Im-3m Cr(110) on Im-3 IrP3(110) | r2SCAN+rVV10 (remark: this method failed a lab check: work of separation) | work of separation: 3.74 J/m²
hexagonal TaB2(10-11) on top of cubic Lu2O3(110) | r2SCAN+rVV10 with HSE06 band edges (remark: this method failed a lab check: a barrier's change between two metals on one substrate) | electron barrier: 1.96 eV | hole barrier: 3.76 eV
amorphous Si0.6B0.4O0.72N0.72 on 4H-SiC | r2SCAN meta-GGA (remark: a learned potential made the glass) | insulator density: 2.276 g/cm³ | insulator's optical permittivity: 2.760
film of hexagonal BN(0001) on cubic Cu(111) | r2SCAN+rVV10 (remark: an idealized interface; this method failed its lab check) | inverse interface capacitance with frozen ions: 0.2 m²/F | added equivalent oxide thickness with frozen ions: 0.1 Å
I41md TaAs(103) on I-42d ZnCN2(110) | r2SCAN+rVV10 with HSE06 band edges (remark: this method failed a lab check: a barrier's change between two metals on one substrate) | electron barrier: 2.95 eV | hole barrier: 1.97 eV
PdCoO2 on N-terminated diamond(111) | r2SCAN with HSE06 band edges (remark: this method failed its lab check) | electron barrier: 4.35 eV | hole barrier: 0.94 eV
film of cubic HfN(100) on cubic ZnSe(110) | r2SCAN+rVV10 (remark: this method failed a lab check: work of separation) | work of separation: 1.22 J/m²
single-layer arsenene contacted by Al(111) | r2SCAN+rVV10 with HSE06 band edges (remark: this method failed a lab check: a barrier's change between two contacts, against spectra) | electron barrier: 0.616 eV | hole barrier: 1.489 eV